DFT results

At the PBE+D3(BJ) level, NbWS₄ (No. 187) shows a cell parameter a of 3.225 Å and a cell parameter along the c axis of 11.99 Å.
According to DFT-PBEsol, PbSrHfTiO₆ (No. 25) has a cell parameter a of 5.616 Å, a unit-cell edge length b of 5.639 Å and a cell parameter along the c axis of 4.154 Å.